{"compound": "amorphous InGaZnO4 with a low mass density of 4.75 g cm⁻³", "system": "O atom (bonded to 2 In, 1 Ga and 1 Zn at 1.87 to 2.46 Å), defect-free, quenched sample 3", "method": "r2SCAN with semicore states", "remark": "such values missed their lab check; a learned potential made the glass", "¹⁷O QCC (C_Q) [MHz]": 4.01}